{"compound": "LiRh", "space_group": "P-6m2", "method": "GGA-PBEsol", "bulk elastic modulus [GPa]": 122}